Calculated properties

compound, system, method, remark, result
monoclinic HfO₂, "tungsten-for-hafnium substitution next to a tin-for-hafnium substitution (WHf–SnHf), charge +1, spin 1/2, about C1 symmetry, nucleus: O with 1 W at 1.93 Å and 2 Hf at 2.17 Å, 1.93 Å from the atom with the most spin", r²SCAN on HSE06 geometries, in a test radical the isotropic part was over 25% off the all-electron value, ¹⁷O isotropic hyperfine coupling constant -0.50 MHz; anisotropic ¹⁷O hyperfine coupling constant b (A∥ = a + 2b) -5.87 MHz
monoclinic O₂Zr, "calcium-for-zirconium substitution (CaZr), charge -1, spin 1/2, about C1 symmetry, nucleus: O with 3 Zr at 2.05 to 2.22 Å, 2.68 Å from the atom with the most spin", DD-PBE0 on HSE06 geometries, this charge is never the stable one, ¹⁷O isotropic hyperfine coupling constant -11.4 MHz; anisotropic ¹⁷O hyperfine coupling constant b (A∥ = a + 2b) -10.7 MHz; e²qQ/h for ¹⁷O -1.56 MHz; atomic spin population (Voronoi partitioning) 0.062 electrons
sapphire (Al₂O₃), "molybdenum-for-aluminum substitution (MoAl), charge +2, spin 1/2, about C1 symmetry, nucleus: O with 3 Al at 1.89 to 2.06 Å and 1 Mo at 1.90 Å, 1.9 Å from the atom with the most spin", PBEsol on HSE06 geometries, -, ¹⁷O isotropic hyperfine coupling constant 0.25 MHz; anisotropic ¹⁷O hyperfine coupling constant b (A∥ = a + 2b) -10.6 MHz; e²qQ/h for ¹⁷O -1.86 MHz; atomic spin population (Voronoi partitioning) 0.067 electrons